First-principles data

the first intermediate in the aqueous cleavage of the Si-Si bond of Si(SiH3)2F-SiH3 (a cluster model of silicon) by OH⁻ (3 further explicit waters, etchant at 1 mol/L, associative path; at this point: adduct) was studied in B3LYP-D4/C-PCM, where its Si-Si distance (bond to the leaving group) equals 2.351 Å, its Si-O distance (new bond) equals 1.851 Å and its angle between the new bond and the bond to the leaving group equals 95 degrees.
Within DFT-LDA, zinc blende AlN doped with 41.7% Sc on the cation sites (stress-free, one quasi-random Al28Sc20N48 cell) (remark: not checked against measurements) is found to have an energy relative to the wurtzite phase of 119.2 meV per formula unit.